Simulation summary

According to r²SCAN, a Sb atom occupying a Se lattice site in a sheet of WMoS3Se (substitution level 1/6) has a substitution energy of 2.28 eV.

According to rev-vdW-DF2, Hf2Zr3S7Se3 (Cm) has a computed Eg^dir of 0.757 eV.

According to LDA, a Zn atom occupying an In lattice site (site 2 of 4) in AuInSn (Cm, monoclinic) (substitution level 1/12) (remark: doubtful: it includes the strain energy of another functional's geometry) has a substitution energy of 0.37 eV.

At the PET-OMAD-S (machine-learned potential) level, In2S2Se (C2/c, monoclinic) (remark: without LO-TO splitting) shows a highest optical phonon frequency at Γ of 319 cm-1.